DFT results

| Crystal | Symmetry | System | Theory | Average relative bond-length change Δd/d$_{bulk}$ [%] |
|---|---|---|---|---|
| Pt (platinum) | Fm$\bar{3}$m, cubic | A-step kink (close-packed edge, square microfacet) on (111) terraces, unreconstructed (15 13 23) stepped surface with a kink every 12.5 Å and 9.1 Å terraces, averaged across the Pt atoms having 10 neighbors inside a 3.32 Å radius | DFT-PBEsol | 0.7 |